Simulation summary

When atomic Si adsorbed on the Pd-terminated (11-20) facet of Pd₂Si (structure type Fe₂P) (unreconstructed surface, lowest-energy termination) is calculated with PBEsol (remark: not checked against measurements; this ideal face wouldn't be stable in equilibrium; the crystal distorts easily, so it may depend on the cell), the ΔEf^eff vs. stoichiometric bulk at 300 °C is 0.56 eV.